Formula  Space group  Theory  Remark  Net moment [μB per atom]
tetragonal TlYTe4  P4/nbm  DFT (r2SCAN)  -  0.0
rhombohedral RbMoBr6  R-3m  r2SCAN+U+rVV10  the magnetic order is undecided  0.1
Sr2W2N5  Ima2  hybrid DFT (HSE06)  -  0.0
NaMg4P3  R-3m  r2SCAN+rVV10  -  0.0
Ta3VO8  Cm  DFT (r2SCAN)  -  0.0
CaV4O6  P21/m  r2SCAN+U  -  0.0
monoclinic strontium metaphosphate (SrP2O6)  P21/c  DFT (r2SCAN)  -  0.0
monoclinic Sr3Zn2As4  C2/m  DFT (r2SCAN)  -  0.0
MgGe(BO3)2  R-3  DFT (r2SCAN)  -  0.0
tetragonal Ti2Si  I4/mcm  DFT (r2SCAN)  -  0.0
orthorhombic Y2AuGe  Amm2  DFT (r2SCAN)  -  0.0
monoclinic In2C4As2N2H16S7  C2/c  r2SCAN+rVV10  -  0.0
cubic double perovskite Ba2YMoO6  -  DFT (r2SCAN)  -  0.1
ZnAlON  Pmc21  hybrid DFT (HSE06)  -  0.0
Ga3AlO6  P-1  hybrid DFT (HSE06)  -  0.0
orthorhombic HoNiC2  Amm2  DFT (r2SCAN)  4f moments left out  0.0